Computed values

A surface Hf atom (bonded to 6 O, and to O of the adsorbate; 1.1 Å below the adsorbate-free surface's top heavy atom) beside the adsorbed product of the step O-HfCl3* + H2O → O-HfCl2(OH)* + HCl (earlier: HfCl4 binds at O-H and loses Cl as HCl) on hydroxylated m-HfO2(001) slab with 7.6 bridge-bonded OH per nm² of surface (coverage 0.95 per nm²) was studied in PBEsol ΔSCF on r2SCAN+rVV10 geometries (remark: its lab check passed, but had no case like this; its calibration, in a metal, may not carry over; the product may have lower forms; less sure for a transition metal in a compound), where its core-level Hf 4f7/2 binding energy (from the vacuum level of the adsorbate-free surface, calibrated to one measured line) equals 21.23 eV.